| crystal | space group | system | functional | remark | result |
|---|---|---|---|---|---|
| beta-silicon nitride | - | phosphorus substituting for nitrogen (P<sub>N</sub>), charge state 0, at the N site coordinated by 3 Si at 1.73–1.74 Å | r2SCAN | - | Si Bader charge averaged over 3 atoms located 2.1 Å from the center of the defect 2.93 e; N Bader charge averaged over 4 atoms located 2.8 Å from the center of the defect -2.30 e; atoms-in-molecules (AIM) charge of one silicon atom 3.0 Å from the defect's center 3.08 e; N Bader charge averaged over 2 atoms located 3.1 Å from the center of the defect -2.31 e; atoms-in-molecules (AIM) charge of one nitrogen atom 3.3 Å from the defect's center -2.33 e; N Bader charge averaged over 2 atoms located 3.4 Å from the center of the defect -2.31 e |
| clean CoSi<sub>2</sub>(111) with the surface stacking sequence Si/Co/Si | - | surface Si atom (bonded to 3 Co and 3 Si, and to C of the adsorbate; level with the adsorbate-free surface's top heavy atom) beside reacted ZnMe2 (split into CH3Zn (on Co) and CH3 (on Si)), adsorption density 0.91 nm⁻² | r2SCAN on r2SCAN+rVV10 geometries | other products may be lower | ground-state partial charge on Si from Bader analysis 1.07 e; Bader charge on core-ionised Si, counting the hole's positive charge 0.02 e |
| 4H-silicon carbide | - | fluorine substituting for carbon paired with the silicon vacancy (F<sub>C</sub>–V<sub>Si</sub>), 4H host, complex of charge -1 spanning the Si site (4 C atoms 1.88–1.89 Å away) and the C site (4 Si atoms 1.88–1.90 Å away) | r2SCAN | - | atoms-in-molecules (AIM) charge of one silicon atom 3.3 Å from the defect's center 2.74 e; C Bader charge averaged over 2 atoms located 3.8 Å from the center of the defect -2.73 e; atoms-in-molecules (AIM) charge of one silicon atom 3.9 Å from the defect's center 2.74 e; Si Bader charge averaged over 2 atoms located 4.0 Å from the center of the defect 2.75 e |
| alpha-quartz SiO<sub>2</sub>(0001) bearing 9.7 geminal silanol groups per square nanometer | - | surface Si atom (bonded to 3 O, and to C of the adsorbate; 1.0 Å below the adsorbate-free surface's top heavy atom) beside reacted CH2 (turned into CH3O (with OH from the slab, on Si)), adsorption density 0.70 nm⁻² | r2SCAN on r2SCAN+rVV10 geometries | other products may be lower | ground-state partial charge on Si from Bader analysis 3.11 e; Bader charge on core-ionised Si, counting the hole's positive charge 2.96 e |
| clean Si(100)-p(2×2) with buckled dimers | - | surface Si atom (bonded to 3 Si, and to Si of the adsorbate; 0.2 Å below the adsorbate-free surface's top heavy atom) beside reacted SiMe3(OH) (split into C3H9Si (on Si) and OH (on Si)), adsorption density 0.85 nm⁻² | r2SCAN on r2SCAN+rVV10 geometries | other products may be lower | ground-state partial charge on Si from Bader analysis -0.13 e; Bader charge on core-ionised Si, counting the hole's positive charge -1.48 e |
| bare (001) surface of C54-TiSi<sub>2</sub> | - | Si atom (bonded to 2 N and 2 C) of intact adsorbed SiMe2(NMe2)2, adsorption density 0.64 nm⁻² | r2SCAN on r2SCAN+rVV10 geometries | the thin slab distorts; the surface is metastable, as it has a lower form; the hole is probably overscreened in this small cell | Bader charge on core-ionised Si, counting the hole's positive charge 2.36 e; extra electrons in the adsorbate's Bader volumes with the core hole relative to the ground state (overestimate of charge transfer) 0.33 |
| bare W(110) | - | Si atom (in ClSi; bonded to Cl, and to 4 W of the surface) of reacted SiCl4 (split into ClSi (on W) and 3 × Cl (on W)), coverage 0.88 per nm² | r2SCAN on r2SCAN+rVV10 geometries | other products may be lower | ground-state partial charge on Si from Bader analysis 0.49 e; Bader charge on core-ionised Si, counting the hole's positive charge -0.18 e; extra electrons in the adsorbate's Bader volumes with the core hole relative to the ground state (overestimate of charge transfer) 1.45 |
| (2×1)-reconstructed Si<sub>0.5</sub>Ge<sub>0.5</sub>(100) with each dimer atom capped by a single H | - | surface Si atom (bonded to Si and 2 Ge, and to O of the adsorbate; 0.1 Å below the adsorbate-free surface's top heavy atom) beside reacted hexafluoroacetylacetone (enol) (turned into C5H3F6O2 (with H from the slab, on Si)), adsorption density 0.82 nm⁻² | r2SCAN on r2SCAN+rVV10 geometries | one random arrangement of the alloy; other products may be lower | ground-state partial charge on Si from Bader analysis 0.97 e; Bader charge on core-ionised Si, counting the hole's positive charge 0.15 e |
| copper (Cu) | Fm-3m, No. 225 | substitutional Si on the Cu site at the maximum of the generalized stacking fault energy (GSFE) curve for 1/2[1-10] slip on the (110) plane | r2SCAN | - | silicon Bader net charge at the nearest site to the fault plane 0.21 e; distance between silicon and its closest atom, for Si on the site nearest the fault plane 2.299 Å; net atomic charge of Si from Bader analysis, far from the fault 0.10 e; nearest-neighbor distance of Si far from the fault 2.519 Å; V<sub>rel</sub> (far from the fault) 0.6 Å^3 |
| bare NiSi (010) substrate (Pnma axes, b < a, c) | - | surface Si atom (bonded to 4 Ni and Si, and to Cl of the adsorbate; 0.1 Å above the adsorbate-free surface's top heavy atom) beside reacted MoOCl4 (split into Cl3MoO (on Ni and Si) and Cl (on Si)), adsorption density 0.89 nm⁻² | r2SCAN on r2SCAN+rVV10 geometries | the thin slab distorts; the surface is metastable, as it has a lower form; other products may be lower | ground-state partial charge on Si from Bader analysis 0.93 e; Bader charge on core-ionised Si, counting the hole's positive charge 0.17 e |
| sinoite (disilicon dinitride oxide) | - | oxygen-on-nitrogen antisite paired with the silicon vacancy (O<sub>N</sub>–V<sub>Si</sub>), charge -3, atom: Si with 3 O at 1.60 to 1.67 Å and 1 N at 1.73 Å, part of the defect | r2SCAN | - | ground-state q<sub>Bader</sub>(Si) 3.19 e; Bader charge difference Δq of Si (defective minus pristine crystal) 0.06 e |